Calculated properties

Q: What does DFT (r2SCAN) give for V2FeB2 in Immm?
A: The d ln M/d ln V is 2.03 and the bulk modulus of elasticity is 259 GPa.

Task: estimate the DFT (r2SCAN) result for La$_2$CrAl$_3$ in R$\bar{3}$m.
Answer: d ln M/d ln V 0.54 and bulk modulus of elasticity 66.4 GPa

Task: estimate the DFT (r2SCAN) result for CaFe$_2$Ga$_9$ in P6/mmm.
Answer: d ln M/d ln V 2.78 and bulk modulus of elasticity 79.7 GPa

Task: estimate the DFT (r2SCAN) result for NbNiRuRh in Pmmm.
Answer: d ln M/d ln V 18.2 and bulk modulus of elasticity 259 GPa

Q: What does DFT (r2SCAN) give for Co$_6$AlSi in P4/mmm?
A: The d ln M/d ln V is 0.73 and the bulk modulus of elasticity is 205 GPa.

Q: What does DFT (r2SCAN) give for FeCo$_7$ in P4/mmm?
A: The d ln M/d ln V is 0.38 and the bulk modulus of elasticity is 210 GPa.

Q: What does DFT (r2SCAN) give for Ca$_2$LaMg$_2$ in Cmcm?
A: The d ln M/d ln V is -0.24 and the bulk modulus of elasticity is 25.7 GPa.

Q: What does DFT (r2SCAN) give for Ni$_6$InTe$_2$ in I4mm?
A: The d ln M/d ln V is 7.38 and the bulk modulus of elasticity is 119 GPa.

Task: estimate the DFT (r2SCAN) result for Ba2TmCu4O8 in Cmmm (remark: 4f moments left out).
Answer: d ln M/d ln V 0.24 and bulk modulus of elasticity 111 GPa

Task: estimate the DFT (r2SCAN) result for iron monostannide in C2/m.
Answer: d ln M/d ln V 0.83 and bulk modulus of elasticity 86.3 GPa

Task: estimate the DFT (r2SCAN) result for MnGaAl in Amm2.
Answer: d ln M/d ln V 1.51 and bulk modulus of elasticity 90.2 GPa

Q: What does DFT (r2SCAN) give for CuMn3Cr8S16 in R3m?
A: The d ln M/d ln V is 0.34 and the bulk modulus of elasticity is 91.9 GPa.

Q: What does DFT (r2SCAN) give for Ba3Sc2ZrO9 in P-3m1?
A: The d ln M/d ln V is 0.33 and the bulk modulus of elasticity is 136 GPa.

Task: estimate the DFT (r2SCAN) result for Fe$_6$Ni$_5$Rh in Cmmm.
Answer: d ln M/d ln V 0.56 and bulk modulus of elasticity 194 GPa

Task: estimate the DFT (r2SCAN) result for KY$_2$Ti$_2$O$_5$S$_2$ in P4/mmm.
Answer: d ln M/d ln V 0.16 and bulk modulus of elasticity 77.8 GPa

Task: estimate the r2SCAN+U result for VSb$_3$(PO$_4$)$_6$ in R3.
Answer: d ln M/d ln V 0.00 and bulk modulus of elasticity 71.5 GPa